Calculated properties

Cd5S4Te (R3m), (11-20) surface, 6.3 Å film; MACE-MPA-0 (machine-learned potential); surface energy: 0.29 J/m²
AgGaO<sub>2</sub> (P3m1); GGA-PBE (remark: doubtful); density of states within about 0.2 eV of the Fermi level: 0.195 states/eV per atom
Pt2Mo-type Ni<sub>2</sub>V (Immm); r²SCAN; density of states within about 0.4 eV of the Fermi level: 0.816 states/eV per atom
NbO<sub>8</sub>TaW<sub>2</sub> (Cmm2); PET-MAD-S 1.6 (machine-learned potential); volume: 11.5 Å³ per atom
rock-salt AsSn; GGA-PBE (remark: doubtful); density of states within about 0.2 eV of the Fermi level: 0.326 states/eV per atom
As<sub>2</sub>Fe<sub>8</sub>PbSb (I4mm); MACE-MPA-0 (machine-learned potential); volume: 15.2 Å³ per atom
GaIn<sub>2</sub>N<sub>3</sub> (P3m1), Pb<sub>In</sub> defect (site 4 of 4), 1 in 12; GGA-PBEsol (remark: doubtful); substitution energy: 1.94 eV
C<sub>2</sub>HfZr (P4/mmm); r²SCAN; lattice constant a: 3.306 Å; lattice constant c: 4.676 Å; density: 9.541 g/cm³; mean distance to the nearest neighbour: 2.338 Å; shortest distance between two atoms: 2.338 Å